Simulation summary

Compound & Space group & Functional & Calculated minimum direct energy gap [eV] \\
\hline
barium nitride BaN$_{6}$ & P2$_{1}$/m & HSE06 hybrid DFT & 5.088 \\